First-principles data

HSE06 at r2SCAN's lattice gives a H interstitial neighboring an O monovacancy in C-type yttrium oxide (charge -1, C1 symmetry, local vibrational mode: the 3rd highest of 3) a harmonic frequency of 1018 1/cm.
r2SCAN+rVV10 gives lone rhenium atom on a free-standing one-layer 1T-HfSe2 membrane with two Se vacancies, one in each face and as near each other as possible (remark: this method missed its lab check; may not be converged; the empty opening is metastable) an E_ads at the most favorable site, referenced to the isolated atom, positive for binding of 5.92 eV, an energy at the top of the pass-through barrier, relative to the atom far from the sheet of -4.70 eV, an energy relative to bulk Re at its deepest site of 2.04 eV, a transition-state energy for passing through the sheet, relative to bulk Re of 3.26 eV, an energy relative to an adatom on the pristine sheet at its deepest site of -2.27 eV and an ETS for penetration vs. adatom on the pristine sheet of -1.05 eV.
HSE06 gives an N vacancy near the interface of Si3N4 on the polar faces of GaN (0.8 Å into the GaN from interface 2, the N face, (000-1), of GaN against Si3N4, at a site bonded to 3 Ga + 1 Si) (remark: one site in one model; a metastable level; not converged with the cell's size; this method missed its lab check; includes rebonding) an ε_vert(0→-1) − E_VBM(GaN) of 3.65 eV, a lattice relaxation energy following the vertical 0 → -1 transition of 1.69 eV and a mass-weighted displacement ΔQ between charge states 0 and -1 of 16.0 amu^½ Å.
HSE06 gives Zn at the Al position neighboring Mg at the Al position in alpha-alumina (charge +1, spin 3/2, about C1 symmetry, nucleus: Zn with 5 O at 1.90 to 2.07 Å, part of the defect, 5.62 Å from the atom with the most spin) (remark: the isotropic part lacks core polarization) a ⁶⁷Zn HFC tensor eigenvalue of least magnitude of -30.3 MHz, an intermediate-magnitude principal value of the ⁶⁷Zn hyperfine tensor of -30.9 MHz and a largest-magnitude principal value of the ⁶⁷Zn hyperfine tensor of -44.3 MHz.
r2SCAN predicts that the recoil ejection of MoO from the surface of monolayer of MoS2, then modified (S replaced by 2 O: 8.6 per nm²) (outward normal kick, whole MoO moiety with shared ligands, anchored by 3 Mo-S, 3 Mo-O and 1 O-Mo bonds, Mo 3.35 Å below the highest atom, 1.40 nm² cell, 0 K) (remark: not checked against measurements) has a single-point removal energy of neutral MoO with no geometry optimization of 13.06 eV.
r2SCAN on HSE06 geometries predicts that an O monovacancy neighboring Sc at the Hf position in polar orthorhombic hafnium oxide (space group Pca21, No. 29) (charge +2, spin 1/2, on the O site with 3 Hf at a mean 2.10 Å, about C1 symmetry, nucleus: Hf with 7 O at 2.09 to 2.20 Å, 2.15 Å from the atom with the most spin) (remark: the electron may be partly the host's own) has a Voronoi spin population of the atom of -0.012 electrons.
r2SCAN predicts that the Ga self-interstitial neighboring Ca at the Ga position in monoclinic gallium oxide (charge 0, on the Ga site with 6 O at 1.94 to 2.07 Å, atom: Ga with 4 O at 1.94 to 2.04 Å and 1 Ga at 2.25 Å, part of the defect) has a ground-state Bader charge of Ga of 1.40 e.
r2SCAN molecular dynamics gives the recoil ejection of Si from the surface of β-phase Si3N4(0001), clean and reconstructed (cell 1.50 nm², 0 K, Si lying 0.66 Å below the highest atom (3 Si-N bonds to the surface) recoiling with 19.74 eV at 25° from the outward normal, azimuth random and open, single trajectory) a ΔPE at 5.54 fs of 2.41 eV, a ΔPE at 10.6 fs of 3.21 eV, a ΔPE at 15.83 fs of 4.56 eV, a ΔPE at 21.36 fs of 6.11 eV, a ΔPE at 27.48 fs of 8.23 eV and a ΔPE at 34.59 fs of 10.22 eV.
DD-r2SCAN gives a F interstitial neighboring Mg at the Si position in 4H-silicon carbide (hexagonal Si site, spin moment 0 μB in charge state -1 and 1 μB in charge state -2, metastable in charge state -1) (remark: a lower electronic state was found; one charge is never the lowest (negative U); such values missed their lab check) a reorganization energy in charge state -1, from the optimized geometry of charge state -2 of 1.57 eV.
r2SCAN+rVV10 predicts that wurtzite AlN co-doped with Ga (4.17% of cation sites) and Gd (4.17% of cation sites) (σ = 0, single SQS configuration, Al44Ga2Gd2N48) (remark: this method missed its lab check) has a thickness-mode electromechanical coupling coefficient kt² of 6.8 %.
optB88-vdW//rev-vdW-DF2 gives Al(Me-amd)(C2H5)2* on mixed Al/Co-terminated CoAl(110) (Me-amd: N,N'-dimethylacetamidinate) (remark: the same calculation in rev-vdW-DF2 missed its lab check on binding energies) an adsorption free energy in the harmonic approximation at 200 °C and 10 Pa of -0.28 eV and an adsorption free energy in the harmonic approximation at 300 °C and 10 Pa of 0.07 eV.
DD-PBE0 on HSE06 geometries predicts that Ni at the La position in hexagonal lanthanum oxide (charge -1, spin 1, about C3v symmetry, nucleus: La with 7 O at 2.35 to 2.82 Å, 5.38 Å from the atom with the most spin) has a Voronoi spin population of the atom of 0.002 electrons.
r2SCAN gives a Pd interstitial in ceria (CeO2) (remark: this charge state isn't settled) a nearest-neighbor Pd-O distance (charge state +6) of 1.98 Å.
r2SCAN+rVV10 predicts that perovskite BaTiO3 with 1 K for Ba and 1 Ta for Ti in 8 formula units (one quasi-random cell, stress-free, space group Cm) (remark: not checked against measurements) has an ECoN(K) of 11.9, a largest deviation of K from its ideal lattice site of 0.11 Å, an avg. bond distance for Ti of 1.950 Å, a shortest bond distance involving titanium of 1.834 Å, an ECoN(Ti) of 5.1 and a largest deviation of Ti from its ideal lattice site of 0.20 Å.
r2SCAN ΔSCF on HSE06 geometries gives an Al atom (bonded to 3 O at 1.77 to 2.17 Å and 1 C at 1.91 Å; 2.1 Å from the defect's centre; 0.9 Å into the amorphous Al2O3 from the interface at the C face (000-1) of 4H-SiC) at an O vacancy (charge +2; 1.8 Å into the amorphous Al2O3 from the interface at the C face (000-1) of 4H-SiC) in a stack of Al2O3 layer on the 4H-SiC(0001) surface (remark: atoms' shifts narrowly missed their lab check; one small model of the interface; includes a wider rearrangement of the stack; atoms move off their sites; the frozen core made Al's shifts 12% off in test molecules) an Al 2p BE shift (reference: mean peak position inside the amorphous Al2O3, defect absent) of 0.58 eV.
RPBE on r2SCAN geometries predicts that Cd diffusion via vacancies in Os-Al compound OsAl (space group Pm-3m, No. 221) (occupying the Os lattice site, associated with a missing Os atom) (remark: not checked against measurements) has an Eb(solute–vacancy), with Eb > 0 for attraction of 0.28 eV.